Calculated properties

Formula, System, Method, Remark, Thermochemical threshold at 0 K [eV]
electron-induced loss of a singly charged chlorine cation from gas-phase SnClBr3 leaving neutral SnBr3 and 2 free electrons, -, r2SCAN-D4//ωB97X-D3(BJ), not checked against measurements, 16.41
gas-phase EI fragmentation pathway SeCl(NH2) + e⁻ → [SeCl]⁺ + NH2 + 2e⁻, -, PBE0-D3(BJ)//ωB97X-D3(BJ), not checked against measurements, 11.86
gas-phase dissociative electron attachment e⁻ + HfCl(NMe2)3 → Hf(NMe2)3⁻ + Cl, -, r2SCAN-D4//ωB97X-D3(BJ), not checked against measurements, 5.56
electron-induced loss of a singly charged chlorine cation from gas-phase FeCl2(CO) leaving neutral FeCl(CO) and 2 free electrons, -, r2SCAN-D4//ωB97X-D3(BJ), not checked against measurements, 16.39
gas-phase dissociative electron attachment e⁻ + Mo(NtBu)(NMe2) → Mo(NtBu) + NMe2⁻, -, PBE0-D3(BJ)//ωB97X-D3(BJ), not checked against measurements; a ground state's spin is unsure, 3.31
gas-phase electron-impact dissociative ionization e + CF2Br → CF2⁺ + Br + 2e, -, B2GP-PLYP-D3(BJ)//ωB97X-D3(BJ), not checked against measurements, 12.68
the gas-phase dissociative electron attachment e⁻ + Rh(EtCp)(CO) → Rh(EtCp)⁻ + CO, -, PBE0-D3(BJ)//ωB97X-D3(BJ), not checked against measurements; a ground state's spin is unsure, 1.49
gas-phase dissociative electron attachment e⁻ + NHiPr → iPr + NH⁻, parent molecule: isopropylaminyl radical, r2SCAN-D4//ωB97X-D3(BJ), not checked against measurements, 2.85